| Formula | Case | Functional | Remark | Result |
|---|---|---|---|---|
| Si(111) covered by 1 ML F (one per top Si atom) | etch step (*Si)3Si• + SF6(g) → (*Si)3SiF + SF5(g) (the dangling bond taking F from SF6), 1.15 nm² cell | r2SCAN+rVV10 | - | equilibrium length of the newly formed Si-F bond in the optimized product structure 1.60 Å |
| amorphous SiO2 with 4.1 F per nm² | etch step (*O)2SiF2 + HF(g) + HF(g) → (*O)SiF3 + *OH + HF(g) (HF breaking the Si-O back bond, with a second HF as the proton's relay), at the Si that starts bonded to F at 1.56, F at 1.58, O at 1.60 and O at 1.61 Å, whose 1.61 Å bond breaks, 1.45 nm² cell | r2SCAN+rVV10 | one patch of a glass that a learned potential made; one site of one small amorphous model; the surface is metastable, as it has a lower form | Si–F distance of the newly created bond at the product geometry 1.57 Å; O–H distance of the newly created bond at the product geometry 0.96 Å |